DFT results

TASK predicts that C on O's site with added H near the interface of amorphous Al2O3 on amorphous InGa3Zn2O8 (1.8 Å into the amorphous InGa3Zn2O8 from interface 1) (remark: one site in one model; a metastable level in HSE06; the glass itself may hold the carrier; the passivant doesn't stay bonded at the defect; includes a wider rearrangement of the stack; an unsure charge correction; the same calculation in HSE06 missed its lab check) has a transition level above valence band of amorphous InGa3Zn2O8 (+7/+5) of 2.37 eV. r2SCAN meta-GGA predicts that Be on Ga's site next to S on As's site in CuAu-I ordered InGaAs2 (P-4m2) (In and Ga in alternate (001) planes (the real alloy is mostly random), charge 0, Cs symmetry, local vibrational mode: the 2nd highest of 3) has a harmonic wavenumber of 428 cm-1 and a harmonic wavenumber (64-site cell, one k-point) of 444 cm-1. harmonic transition-state theory on rev-vdW-DF2 gives the reaction WOF4* → WOF3* + F* on Si-terminated tetragonal WSi2(112) precovered with 14.5 F per nm² (1.24 nm² cell) (remark: this method missed its lab check on clean surfaces' barriers; the surface itself rearranges; the layer has a lower arrangement that the search missed; the layer rearranges into a higher form than its reference, and a lower one may exist; may include a further rebuilding of the surface; may be too fast, as any rise to the separated fragments isn't counted) a log10 of the forward rate constant in s⁻¹ (200 °C) of -8.9, a log10 of the forward rate constant in s⁻¹ (300 °C) of -5.3 and a log10 of the forward rate constant in s⁻¹ (400 °C) of -2.7. DD-r2SCAN gives the V(F)-Na(Ca) complex in CaF2 (#225) (in its lowest form at each charge) (remark: not checked against measurements) a relaxation volume (charge -1, Fermi level at the valence band top) of 5.0 Å³ and a relaxation volume (charge -1, Fermi level at the conduction band bottom) of -6.4 Å³. rev-vdW-DF2 gives the band of the C-H stretch of CH bonded to two O (one mode per cell) at the reacting site after the step O-HfCl3* + HCOOH → O-HfCl2(O2CH)* + HCl (earlier: HfCl4 binds at O-H and loses Cl as HCl) on (101)-oriented alpha-cristobalite SiO2 with 4.9 Q3 Si-OH surface sites per nm² (1.6 nm² cell) (remark: such values missed their lab check in r2SCAN+rVV10; the product may have lower forms) a harmonic wavenumber of 2987 cm-1. ωB97M-V//ωB97X-D3(BJ) gives the gas-phase dissociation Sc(allyl)3 → Sc(allyl)2 + allyl (remark: not checked against measurements) a bond dissociation energy at 0 K of 2.98 eV. r2SCAN molecular dynamics gives one impact of a neutral 50 eV Ar atom on bare Cu(111) (incident at 75° from the normal, on a line that passes 1.76 Å from Cu at the top and 1.16 Å from Cu at the top, slab at 0 K, depths below the host's highest atom, negative above it) (remark: one trajectory, not a mean) a kinetic energy of the projectile (at 0.8 fs) of 50.03 eV, a kinetic energy of the projectile (at 5 fs) of 50.00 eV, a kinetic energy of the projectile (at 9.2 fs) of 49.97 eV, a kinetic energy of the projectile (at 13.4 fs) of 49.93 eV, a kinetic energy of the projectile (at 17.6 fs) of 49.88 eV and a kinetic energy of the projectile (at 21.8 fs) of 49.81 eV. HISS gives a regular N atom (as a self-trapping site) near the interface of SiO2 on Si3N4 (3.1 Å into the amorphous Si3N4 from interface 1, at a site bonded to 3 Si, Fermi level at the VBM of amorphous Si3N4) (remark: one site in one model; not checked against measurements) a formation energy from the neutral site as built (charge 0) of 0.01 eV, a formation energy from the neutral site as built (charge -1) of 3.92 eV and a formation energy from the neutral site as built (charge -2) of 8.43 eV.